DFT results

compound; space group; case; method; remark; net magnetic moment μ [Bohr magnetons per atom]; lab value
TlAgNiF₄ (thallium silver nickel fluoride); I4mm, #107; -; PBE; -; 0.29; -
La₂Mn₂O₇ (lanthanum manganese oxide); Fd-3m, #227; -; r2SCAN+rVV10; -; 0.55; -
MnPd₂Li intermetallic; Fm-3m, #225; in the MnPd₂Sb lattice; PBEsol; -; 1.16; -
Cr₃Si (trichromium silicide); Fm-3m, #225; -; r2SCAN; doubtful; 0.50; -
Fe; I-43m; -; PBE; doubtful; 2.50; Fe (Im-3m): saturation moment per atom = 2.219 μB (0 K)
NbCr3C4; Pmmm; on the lattice of VCr3C4; r2SCAN; -; 0.69; -
VW₂NbS₈ (vanadium tungsten niobium sulfide); Pmm2, #25; under biaxial strain of +1.6% in the (010) plane; PBE+D3(BJ); -; 0.12; -
NbMo₂ReS₈ (niobium molybdenum rhenium sulfide); P-6m2, #187; (0001) biaxial strain, ε_∥ = -1.5%, ε_⊥ = 0; PBE+D3(BJ); -; 0.04; -
Fe₂GaB₂ (iron gallium boride); Cmmm, #65; -; PBE; -; 0.55; -
V₂Ru₂O₇ (vanadium ruthenium oxide); Fd-3m, #227; -; PBE+U; -; 0.73; -
YCrO3; R-3c; -1.5% biaxial strain in the (0001) plane; WC+U; -; 0.00; -
MnBi₂O₆ (manganese bismuth oxide); P4₂/mnm, #136; -; PBE+U; -; 0.30; -
InFeF₄ (indium iron fluoride); C2/c, #15; -; PBE+U; -; 0.00; -
GdZnTl intermetallic; P6₃/mmc, #194; under biaxial strain of +0.8% in the (0001) plane; PBEsol; -; 2.46; -
K2Mn3Ge5O14; P-1; -; PBE+U; -; 0.21; -
Mn₄FeNiB₄ (manganese iron nickel boride); C2/m, #12; in the W₄FeNiB₄ lattice; WC; -; 1.11; -
CoAu₂Cu intermetallic; C2/m, #12; (100) biaxial strain, ε_∥ = +2%, ε_⊥ = 0; LDA; -; 0.41; -
KLaHfFeO6; F-43m; -; PBEsol; -; 0.20; -
CuNi intermetallic; P-6m2, #187; -; r2SCAN; doubtful; 0.22; -
CrVO4-type PVO4; Cmcm; -; PW91; not the ground state; 0.33; -
Fe2RhCo; P4/mmm; +3.38% shear strain between [100] and [001]; PW91; -; 2.11; -
NaFeV₂O₇ (sodium iron vanadium oxide); P2/c, #13; -; PBE+U; -; 0.00; -
KNaCo₄Se₄ (potassium sodium cobalt selenide); C2/m, #12; under biaxial strain of -1.5% in the (001) plane; PBE; -; 0.40; -
MnTe (manganese telluride); Cmc2₁, #36; uniaxial [010] strain of +1.5%; PBEsol; -; 0.00; -
Ta₃Fe₅B₂ (tantalum iron boride); P4/mbm, #127; -; PBE; -; 0.02; -
MnCo2Pd; P4mm; -; LDA (VWN); -; 1.81; -
PdNi intermetallic; P-6m2, #187; under biaxial strain of +0.75% in the (10-10) plane; SCAN; -; 0.60; -
Co₃Pd intermetallic; Imm2, #44; under biaxial strain of -3.6% in the (010) plane; PBEsol; -; 1.35; -
CoTi intermetallic; Pm-3m, #221; -; r2SCAN; -; 0.45; -
VNbS₄ (vanadium niobium sulfide); -; freestanding sheet, both in-plane lattice constants changed by +4%; optB86b-vdW; -; 0.24; -
FeNbO4; Cmmm; -; r2SCAN; not the ground state; 0.83; -
PbVO3; P4mm; spins ferromagnetic; PBE+D3(BJ); -; 0.20; -